Calculated properties

Compound	Space group	Case	Method	Remark	Electron affinity [eV]	experimental value
orthorhombic ScNbSi₂ (scandium niobium silicide)	Pmn2₁, no. 31	(100) face, 3.7-Å-thick slab	rVV10	-	4.21	-
orthorhombic Ag₂S (silver sulfide)	Cmcm, no. 63	(010) face, 3.5-Å-thick slab	HSE06@PBE	-	3.34	Ag2S (P21/c): electron affinity 3.66 eV
trigonal Mo1 S1 Te1	P-3m1, no. 164	two-dimensional (2D) nanosheet, layer count 2	HSE06@PBE	-	4.70	-
InGaS₂ (indium gallium sulfide)	-	two-dimensional (2D) nanosheet	PBEsol	doubtful	4.55	-
Zn3SSe2	P3m1	(11-20) surface, 8.0 Å film	PBEsol	-	3.89	-
zinc-blende GaN	F-43m	(110) surface, 9.5 Å film	LDA	-	4.49	GaN (P63mc): electron affinity 4.1 eV (n-type)
3R-MoSSe	-	two-dimensional (2D) nanosheet, layer count 2	MS2	doubtful	3.75	-
orthorhombic Ta₂O₅ (tantalum oxide)	Cmmm, no. 65	(100) face, 5.8-Å-thick slab	PW91	-	4.13	Ta2O5 (phase not stated): electron affinity 3.3 eV
monoclinic C3 Ge2 Si5(100)	C2, no. 5	11.4-Å-thick slab	RPBE	-	4.03	-
tetragonal Al2 As1 In1 Sb2(100)	I-4m2, no. 119	8.6-Å-thick slab	LAK	-	3.91	-
Hf2 Pt2 S7 Se1	-	two-dimensional (2D) nanosheet	PBEsol	doubtful	4.96	-
Zn2SSe	R3m	(11-20) surface, 5.8 Å film	PBEsol	-	3.73	-